Task: estimate the rev-vdW-DF2 result for HfZrAsP in P-3m1.
Answer: DOS within ~0.2 eV of E_F 0.257 states/eV per atom

Q: What does HSE06 give for a thin film exposing the (110) face of NbCu2 (~10 Å thick ({100} of the parent cubic lattice))?
A: The DOS within ~0.2 eV of E_F is 0.553 states/eV per atom.

Task: estimate the PBEsol result for Ag2Cu2AlInGa2Se4Te4 in No. 5.
Answer: formation energy from the elements -0.3 eV/atom

Q: What does MGGAC give for scandium(III) selenide in No. 62?
A: The computed band gap is 0.8 eV.
When Sc2Se3 (Fddd) is measured, the band gap is 2.13 eV.

Q: What does PBEsol give for Fe2AgAl3 (1 0 1) in No. 123 (film 10.9 angstroms in thickness)?
A: The net magnetization is 0.3 μB/atom.

Task: estimate the HSE06 result for La3GaO (1 1 0) in No. 123 (film 5.3 angstroms in thickness) (remark: doubtful: it includes the strain energy of another functional's geometry).
Answer: surface energy 0.6 J/m²

Q: What does r2SCAN give for PdCu4In in No. 216?
A: The DOS within ~0.4 eV of E_F is 0.343 states/eV per atom.

Q: What does PBEsol give for a Li_Ga center in V6IrGa in No. 200 (1 in every 4 substituted)?
A: The DOS within ~0.4 eV of E_F is 0.954 states/eV per atom.

Q: What does HSE06 give for a Va_Te[0] center (site 6 of 6) in Cd2HgZn3Te6 in No. 6 (24-atom cell, chemical potentials of the pure elements) (remark: doubtful: it includes the strain energy of another functional's geometry)?
A: The formation energy E_f is 2.1 eV.

Task: estimate the PBEsol result for Hf4Cu4Sn2Si2AsP3 in No. 42.
Answer: mixing enthalpy with respect to P-4m2 Hf2Cu2SnSiAs2 and P-4m2 Hf2Cu2SnSiP2 3.067 meV per atom

Q: What does r2SCAN+rVV10 give for CuCr2Te4 in I41/amd?
A: The DOS within ~0.4 eV of E_F is 0.281 states/eV per atom, the spin polarization near the Fermi level is 27.64 % and the largest single-site spin moment (m_max) is 3.214 μB.
Measurements on CuCr2Te4 (spinel, Fd-3m) find an ordered moment of 1.982 μB (for Cr, 298 K, B site).

Q: What does RPA@PBEsol give for TiNbCo4Al2 in P4/mmm (remark: doubtful: it includes the strain energy of another functional's geometry)?
A: The mixing enthalpy with respect to Fm-3m TiCo2Al and Fm-3m NbCo2Al is 21.82 meV per atom.